[CHGNet 0.3.0 (machine-learned potential)] monoclinic NaOH, biaxial ε∥ = +0.75%, (010) plane (remark: doubtful): energy relative to the unstrained cell = 0.172 meV/atom, mean in-plane stress, positive in tension = 0.300 GPa
[CHGNet 0.3.0 (machine-learned potential)] cubic MnGa4 in #229, -3% [110] uniaxial strain, lateral dimensions fixed: energy relative to the unstrained cell = 5.694 meV/atom, uniaxial stress, positive in tension = -3.381 GPa
[PBE] zincblende CdS in #216, biaxial ε∥ = -3%, (001) plane: energy relative to the unstrained cell = 7.851 meV/atom, mean in-plane stress, positive in tension = -1.528 GPa
[PET-OMAD-S+D3(BJ) (machine-learned potential)] trigonal ZrPCl in #156, (0001) plane strained biaxially by +2.4%, remaining dimensions unchanged: energy relative to the unstrained cell = 9.849 meV/atom, mean in-plane stress, positive in tension = 2.917 GPa
[MACE-MPA-0 (machine-learned potential)] berlinite (AlPO4) in #152, biaxial ε∥ = -2.4%, (11-20) plane: energy relative to the unstrained cell = 3.587 meV/atom, mean in-plane stress, positive in tension = -1.758 GPa
[PBEsol] Re3Co5 in Pmm2, +2.4% biaxial strain in the (010) plane, other dimensions held (remark: doubtful): energy relative to the unstrained cell = 28.22 meV/atom
[PBE+D3(BJ)] trigonal WMoS2Se2 in #156, biaxial ε∥ = -4.5%, (0001) plane: energy relative to the unstrained cell = 66.65 meV/atom, mean in-plane stress, positive in tension = -13.89 GPa
[PET-OMat-S (machine-learned potential)] WCrB8 in C2/m, -4.5% biaxial strain in the (100) plane, other dimensions held: energy relative to the unstrained cell = 78.22 meV/atom, mean in-plane stress, positive in tension = -38.79 GPa